crystal & symmetry & case & theory & mean isomer shift against CaSnO3 or SnO2 [mm/s] \\
\hline
Sn₈CoLa₄ & Pmm2 & Sn-119 Moessbauer spectrometry & r2SCAN & 2.11 \\
Sn₄ZrHf & Amm2 & Sn-119 Moessbauer spectrometry & r2SCAN & 1.97 \\
Sn₄Pd₃Ca₂ & Cmce & Sn-119 Moessbauer spectrometry & r2SCAN & 1.93 \\
Sn₃NiMg & Cmmm & Sn-119 Moessbauer spectrometry & r2SCAN & 2.03 \\
Sn₃InSr₄ & Pmm2 & Sn-119 Moessbauer spectrometry & r2SCAN & 1.96 \\
Sn₃GaSc₂ & I4₁/amd & Sn-119 Moessbauer spectrometry & r2SCAN & 2.11 \\
La2PtCuSn4 & Amm2 & 119Sn Mössbauer spectrum & r2SCAN & 1.80 \\
Sn₈NiLa₄ & Pmm2 & Sn-119 Moessbauer spectrometry & r2SCAN & 2.12 \\
MgInSn4 & P21/c & 119Sn Mössbauer spectrum & r2SCAN & 2.74 \\
Pd12AlSn3 & P4/mmm & 119Sn Mössbauer spectrum & r2SCAN & 1.70 \\
Sn₃Li₇ & P2₁/m & Sn-119 Moessbauer spectrometry & r2SCAN & 1.93 \\
BaPb2Sn3Se6 & C2/m & 119Sn Mössbauer spectrum & r2SCAN+rVV10 & 3.81 \\
Sn₃Rh₄Ca₂Sb & P4̄m2 & Sn-119 Moessbauer spectrometry & r2SCAN & 1.69 \\
Sn₃CaTe₄ & Cmmm & Sn-119 Moessbauer spectrometry & r2SCAN+rVV10 & 3.63 \\
La2Rh3PdSn2 & P3m1 & 119Sn Mössbauer spectrum & r2SCAN & 1.65 \\
Sn₃IrGe & C2/m & Sn-119 Moessbauer spectrometry & r2SCAN & 2.29 \\
Sn₂AgSbSe₄ & P2/m & Sn-119 Moessbauer spectrometry & r2SCAN+rVV10 & 3.56 \\
Ti8Sn4ON3 & P-3m1 & 119Sn Mössbauer spectrum & r2SCAN & 2.01 \\
SrRuSn3 & I4mm & 119Sn Mössbauer spectrum & r2SCAN & 2.12 \\
Sn₄Ir₆La & P6̄m2 & Sn-119 Moessbauer spectrometry & r2SCAN & 1.37 \\
Sn₅Cu₆Ca₃ & Immm & Sn-119 Moessbauer spectrometry & r2SCAN & 1.90 \\
AgSn4Te5 & I4/mmm & 119Sn Mössbauer spectrum & r2SCAN+rVV10 & 3.27 \\
Sn₇Sc₃ & Cmmm & Sn-119 Moessbauer spectrometry & r2SCAN & 2.30 \\
Sn₅AsTe₄ & I4/mmm & Sn-119 Moessbauer spectrometry & r2SCAN+rVV10 & 3.25 \\